Calculated properties

We ran ωB97M-V//r2SCAN+rVV10 on the reaction Ga(HCOO)2* + F* + HCOOH(g) → Ga(HCOO)3* + HF(g) at a top Ga atom (originally bonded to 6 F) on GaF₃ (011̄2) facet at its site of sixfold coordination (surface area of 2.01 nm² per cell) (remark: not checked against measurements; a state may be metastable) and found that its ΔE_rxn for the ligand-uptake step is -0.01 eV.
When SrO-terminated tetragonal SrTiO₃(001), hydroxylated with 3.3 two-Sr-bridging OH and 3.3 lattice OH per nm², with HBr adsorbed (not dissociated, surface concentration 0.83E14 cm-2) is calculated with r2SCAN+rVV10 (remark: the real surface's reconstruction is left out; the surface is metastable, as it has a lower form; at best metastable, as a reacted form is lower in r2SCAN+rVV10), the deformation energy of the surface is 0.01 eV, the deformation energy of the adsorbate is 0.00 eV, the adsorbate-slab interaction energy, excluding deformation energies is -0.41 eV, the adsorption energy contribution from nonlocal vdW correlation is -0.16 eV, the adsorption-induced change in zero-point energy is 0.04 eV and the highest-frequency harmonic mode of the adsorbate is 2528 cm^-1.
We ran HSE06-D3(BJ)//r2SCAN+rVV10 on the etch step (*N)2(*NH)SiH + HF(g) + HF(g) → (*N)(*NH)SiHF + *NH + HF(g) (HF breaking the Si-N back bond (to *N), with a second HF as the proton's relay) on β-Si3N4(0001) with 6.0 Si-H and 6.0 NH per nm² (1.50 nm² cell) and found that its calculated electronic band gap of the thin slab prior to the step, with surface states included is 4.92 eV, its slab HOMO energy vs. vacuum before the reaction step is -5.74 eV, its lowest unoccupied level of the slab relative to the vacuum level before reaction is -0.82 eV, its calculated post-step slab gap (thin slab, incl. surface states, free of gaseous products) is 4.95 eV, its E_HOMO of the reacted slab (E_vac = 0, any gas product removed) is -5.80 eV and its E_LUMO of the reacted slab (E_vac = 0, any gas product removed) is -0.86 eV.
We ran DFT-HSE06 on Li on Zn's site next to interstitial F in InGaZnO4 (P2/m) (Ga and Zn ordered in rows, charge -1, spin 1/2, about C1 symmetry) and found that its spin population summed over all F atoms is 0.06 electrons, its spin population summed over all Ga atoms is -0.01 electrons, its spin population summed over all In atoms is 0.00 electrons, its spin population summed over all Li atoms is 0.00 electrons, its spin population summed over all O atoms is 0.95 electrons and its spin population summed over all Zn atoms is 0.01 electrons.
We ran ωB97M-V/C-PCM//B3LYP-D4 on the aqueous-phase reaction of H₃PO₄ with the cyclic silicon nitride cluster SiF₂NH(SiH₂NH) that breaks the Si–N bond of SiF₂-NH (associative attack at 1 molar etchant, with 3 more water molecules included explicitly) (remark: this method missed its lab check; the change with temperature is unreliable; ωB97M-V's Si-N barriers are far below those from measured etch rates) and found that its log10 of the Eyring rate constant per bond (s⁻¹) at 80 °C and 1 M etchant is 6.1 and its log10 of the Eyring rate constant per bond (s⁻¹) at 160 °C and 1 M etchant is 5.7.
We ran optB88-vdW//rev-vdW-DF2 on the reaction Mo(CH2CHCH2)Cp(CO)2* → Mo(cyclo[CCHCHCHCH])(CH2CHCH2)(CO)2* + H* on Mo(321) precovered with 10.8 O per nm² (in-plane cell area 1.67 nm²) (remark: the same calculation in rev-vdW-DF2 missed its lab check on clean surfaces' barriers; the barrier may be far too high, as the path may not begin at the reactant's lowest pose; any barrier to entering the layer is left out) and found that its Ea,app (from the gas-phase reactant) is 0.05 eV.
When the band of the antisymmetric C-H stretch of CH3 bonded to N (the 2nd highest in wavenumber of 3 such; 12 modes per cell) at the reacting site after the step Hf(NMe2)4 → Hf(NMe2)3* + NMe2* on bare GaN(10-10) (1.0 nm² cell) is calculated with r2SCAN+rVV10 (remark: the product may have lower forms), the harmonic vibrational frequency (intensity-weighted average) is 3006 cm^-1, the anharmonic frequency (Morse estimate) is 2872 cm^-1 and the harmonic wavenumber with deuterium substituted for hydrogen is 2225 cm^-1.
When randomly placed Ti atoms on Al sites in Al (Fm-3m) (12.0 per 100 lattice sites) is calculated with r2SCAN on PBEsol geometries, the approximate percentage of the projected density of states at EF on Al atoms is 35 % and the approximate percentage of the projected density of states at EF on Ti atoms is 65 %.
We ran PBEsol on HSE06 geometries on cobalt incorporated on the silicon sublattice (Co_{Si}) in zincblende Si₀.₅Ge₀.₅ (F4̄3m) (an ordered alloy, charge -1, spin 1, about Cs symmetry, nucleus: Si with 4 Ge at 2.41 to 2.42 Å, 3.85 Å from the atom with the most spin, mean of 2 alike) (remark: the isotropic part lacks core polarization) and found that its ²⁹Si Fermi contact term is 3.10 MHz and its ²⁹Si anisotropic HFCC A_aniso (A∥ = A_iso + 2A_aniso) is 0.38 MHz.
When an indium–nitrogen defect pair (In_{Hf}–N_{O}) in monoclinic hafnium dioxide (charge +3, spin 1/2, on the O site with 3 Hf at a mean 2.08 Å, about C1 symmetry, nucleus: O with 1 N at 1.34 Å, 2 Hf at 2.23 to 2.50 Å and 1 In at 2.25 Å, 1.34 Å from the atom with the most spin) is calculated with r2SCAN on HSE06 geometries (remark: in a test radical the isotropic part was over 25% off the all-electron value), the isotropic part of the ¹⁷O hyperfine tensor is -29.6 MHz and the ¹⁷O anisotropic HFCC A_aniso (A∥ = A_iso + 2A_aniso) is -31.3 MHz.
We ran ωB97M-V//r2SCAN+rVV10 on the ligand transfer F* + HBr → Br* + HF, which hands Br to a top In atom (originally bonded to 3 O and 3 F) on fluorinated bixbyite In2O3(111), with 3.4 F per nm² (1.78 nm² cell) (remark: r2SCAN+rVV10 missed its lab check on barriers; a barrierless path may exist; the reagent may bind far more strongly at the surface's O) and found that its intrinsic barrier from the adsorbed state is 0.51 eV.
When zinc blende AlN with C on 4.17% of the anion sites and O on 4.17% of the anion sites (Al₄₈C₂N₄₄O₂ periodic cell, no epitaxial constraint, relaxed lattice) is calculated with HSE06 on r2SCAN+rVV10 geometries (remark: not checked against measurements), the energy difference from the wurtzite phase, E − E_wurtzite is 52.8 meV per formula unit.